Calculated properties

1. SrNi$_7$Al$_8$ in R3m, ion: He, by: interstitial, directions: 1: r2SCAN (on a learned potential's structures, which DFT didn't relax again where its forces were small, with any size correction from that potential's own relaxations) migration energy E$_m$ of He_i along the easiest route 1.20 eV